hexagonal Sc6CoAs2 (P-62m) | r²SCAN | As 4p electron count per atom (filled states): 4.1 | EF-referenced center of mass of the occupied As 4p partial DOS: -3.62 eV